First-principles data

With DFT-r2SCAN, we obtain for α-cristobalite GaPO4 a density ρ of 3.27 g/cm³ and a cohesive energy (E_coh) of 5.24 eV per atom. Experiment gives GaPO4 (C2221) a density of 3.26 g/cm³ (orthorhombic (pseudotetragonal), metastable modification, X-ray density).

Calculations on CaCu4MgO8 (#82) with DFT-r2SCAN yield a density ρ of 5.18 g/cm³, an energy relative to the most stable decomposition products of 14 meV/atom and a cohesive energy (E_coh) of 4.39 eV per atom.

With DFT-r2SCAN, we obtain for NaPb (#166) a density ρ of 6.71 g/cm³, an energy relative to the most stable decomposition products of 48 meV/atom, a cohesive energy (E_coh) of 2.17 eV per atom and a DOS(E_F) of 0.10 per eV per atom.

Calculations on TaSiCl8 (#6) with r2SCAN+rVV10 yield a density ρ of 3.06 g/cm³, an energy relative to the most stable decomposition products of 12 meV/atom and a cohesive energy (E_coh) of 3.92 eV per atom.

Calculations on BaPd3H6 (#191) with DFT-r2SCAN yield a density ρ of 5.79 g/cm³, an energy relative to the most stable decomposition products of 37 meV/atom, a cohesive energy (E_coh) of 3.12 eV per atom and a DOS(E_F) of 0.03 per eV per atom.

With DFT-PBE, we obtain for Li2AuSb (#216) a density ρ of 7.66 g/cm³, an energy relative to the most stable decomposition products of -49 meV/atom, a cohesive energy (E_coh) of 2.78 eV per atom and a DOS(E_F) of 0.08 per eV per atom.

With DFT-r2SCAN, we obtain for Gd2UHfN4 (R3m) a density ρ of 11.58 g/cm³, a cohesive energy (E_coh) of 6.64 eV per atom and a DOS(E_F) of 0.29 per eV per atom.

With DFT-PBE, we obtain for NiGeP2 (#2) a density ρ of 5.02 g/cm³, a cohesive energy (E_coh) of 4.11 eV per atom and a DOS(E_F) of 0.30 per eV per atom.

With r2SCAN+rVV10, we obtain for BaHgSi (#194) a density ρ of 7.02 g/cm³, an energy relative to the most stable decomposition products of 26 meV/atom, a cohesive energy (E_coh) of 3.11 eV per atom and a DOS(E_F) of 0.18 per eV per atom.

With DFT-PBE, we obtain for LiFeCrF6 (#102) a density ρ of 3.68 g/cm³, an energy relative to the most stable decomposition products of 12 meV/atom and a cohesive energy (E_coh) of 4.45 eV per atom.

Calculations on Ca2FeGaO5F (#9) with r2SCAN+U yield a density ρ of 4.60 g/cm³.

Calculations on GdNb4Ge (Cmcm) with DFT-r2SCAN yield a density ρ of 8.45 g/cm³, an energy relative to the most stable decomposition products of 64 meV/atom, a cohesive energy (E_coh) of 5.91 eV per atom and a DOS(E_F) of 0.79 per eV per atom.